DFT results

## cubic TaK2AsO6 (Fm-3m)
GGA-PBEsol results
remark: doubtful: it includes the strain energy of another functional's geometry
ΔHf: -2.08 eV per atom

## Si2N2O (Cmc21), -4.5% biaxial strain in the (010) plane
GGA-PBEsol results
computed bandgap: 5.60 eV

## MoGeSi (Cmcm), +1.12% shear strain between [100] and [010]
GGA-PBE results
near-Fermi-level density of states (DOS, window half-width ≈ 0.2 eV): 0.136 states/eV per atom
strain-induced change in total energy: 0.929 meV per atom
shear component of the stress tensor: 1.829 GPa

## In2SeS (R3m)
PBE+D3(BJ) results
V/N: 27.5 Å³/atom